First-principles data

When the point defect B_C in C1 Cs1 N1 S1 in #62 (substitution level 1/8) is calculated with LDA, the total spin moment per cell is 1 Bohr magnetons and the largest atomic spin magnetic moment is 0.566 Bohr magnetons.
We ran PBEsol on the point defect N_C (site 2 of 2) in 4H-silicon carbide (substitution level 1/16) (remark: doubtful) and found that its total spin moment per cell is 0.181 Bohr magnetons and its largest atomic spin magnetic moment is 0.011 Bohr magnetons.